Within finite-field PBEsol, those unreacted O-H bonds that were held in place (3 per cell) around the step O-H* + MoF6 → O-MoF5* + HF on hydroxylated monoclinic HfO2(-111) slab carrying 2.3 bridging and 2.3 terminal OH groups per square nanometer (supercell cross-section 1.3 nm²) (remark: not checked against measurements; other bonds also changed, which the equation doesn't show; the product may have lower forms; each bond is taken as a local mode) is found to have a total IR intensity of their stretching modes after the reaction step (electric field normal to the surface) of 58 km/mol.
a Si dangling bond (backed by three O) with added SH near the interface of SiO2 on Si0.75Ge0.25(001) strained to Si (3.6 Å deep in a-SiO2, measured from interface 2) was studied in r²SCAN (remark: one site in one model; the site was built around H, so may be tight; a lower structure may be missing; its depth differs with its charge; not checked against measurements), where its passivation reaction energy (negative if exothermic) exchanging atoms with orthorhombic S8 and H2 molecules (Fermi level at mid-gap of Si0.75Ge0.25) equals -2.63 eV and its defect passivation reaction energy from H2S evolving 1/2 H2, exothermic negative, E_F at midgap of Si0.75Ge0.25 equals -2.34 eV.
Within HSE06 ΔSCF on r²SCAN geometries, the nearest metal to an H on metal at an O vacancy holding one H (charge -1; with two electrons trapped on metals) in amorphous In-Ga-Zn oxide (In:Ga:Zn = 2:3:1) (remark: not checked against measurements; a learned potential made the glass; without the cell's charged background, about 0.2 eV higher per unit of positive charge; most sites are probably less stable than at charge +1) is found to have an In 3d binding energy minus its mean value in the defect-free film (averaged over 5 In sites) of -0.09 eV, a lower end of the range of In 3d binding-energy shifts ΔE_b at 5 In sites (zero at the In mean of the film without defects) of -0.49 eV and an In 3d core-level binding energy shift relative to the In average in the defect-free film (maximum over 5 sites where the atom is In) of 0.29 eV.
Within r²SCAN with half a core hole, an O atom (neighbours Ga at 2.04 Å (which has 5 O), In at 2.14 Å (5 O), In at 2.26 Å (6 O), In at 2.26 Å (5 O); 2.24 Å from the defect) at an O vacancy (charge +2; the missing O was bonded to 3 In and 1 Ga; nearest metals In at 2.3 Å, In at 2.3 Å, Ga at 2.5 Å, In at 2.9 Å and Ga at 3.6 Å) in amorphous In-Ga oxide (In:Ga = 1:2) (1 eV broadening, energy scale calibrated to ZnO's measured peak) (remark: such values missed their lab check; a learned potential made the glass; includes a lasting rearrangement of the glass) is found to have an E_onset (O K-edge, σ = 0.25 Mb) of 531.89 eV, an intensity-weighted mean energy of the O K-edge absorption (528–548 eV) of 538.24 eV, an O K-edge XAS peak position (1st of 3 peaks) of 533.7 eV, an energy of the 2nd of 3 peaks in the O K-edge XANES of 539.1 eV and an O K-edge XANES peak position (peak 3 of 3) of 544.1 eV.
A Zn atom (bonded to 3 O and 1 H; to 3 O without the defect; 2.08 Å from the defect) at an O vacancy holding two H (charge 0; as two H on metals; the missing O was bonded to 4 Zn; nearest metals Zn at 1.9 Å, Zn at 1.9 Å, Zn at 1.9 Å, Zn at 2.2 Å and Ga at 3.5 Å) in a-InGaZnO (In:Ga:Zn = 5:1:6) was studied in LAK on r²SCAN geometries (remark: such values missed their lab check; a learned potential made the glass), where its ⁶⁷Zn quadrupolar coupling constant C_Q equals 47.4 MHz.
Within HSE06, C on Hf's site near the interface of amorphous HfO2 on amorphous InGaZn4O7 (1.2 Å into the amorphous HfO2 from interface 1, at a site bonded to 5 O, Fermi level at the VBM of amorphous InGaZn4O7, against graphite and hcp Hf) (remark: one site in one model; a hybrid's energy for a metal is a doubtful reference; not checked against measurements) is found to have a formation energy (q = 0) of 6.68 eV.
Within r²SCAN+rVV10, Rh_1 on Al(100) is found to have a closest Al separation at the diffusion saddle point (lowest-barrier hop) of 2.39 Å, a height above the topmost atom of the clean surface at the saddle point of the lowest-barrier hop of -0.36 Å and an unsigned Hirshfeld spin moment of the adatom in the transition state for the easiest hop of 0.00 μ_B.
Within transition-state theory with Eckart tunneling on CCSD(T)//ωB97X-D3(BJ), the gas-phase protolysis WOF4 + HN(CH3)2 → WO(N(CH3)2)F3 + HF (remark: the same calculation in ωB97M-V missed its lab check on rates; its basis overbinds saddles with such heavy atoms, so the barrier is probably too low) is found to have a log10 of the bimolecular rate constant in cm³/(molecule·s) at 100 °C (high-pressure limit) of -16.4, a log10 of the bimolecular rate constant in cm³/(molecule·s) at 200 °C (high-pressure limit) of -15.8, a log10 of the bimolecular rate constant in cm³/(molecule·s) at 300 °C (high-pressure limit) of -15.4 and a log10 of the bimolecular rate constant in cm³/(molecule·s) at 400 °C (high-pressure limit) of -15.1.